Q: What does MS0 give for rhombohedral MgBiO3 (#148)?
A: The hole effective mass mh* harmonically averaged over directions is 1.577 m_0.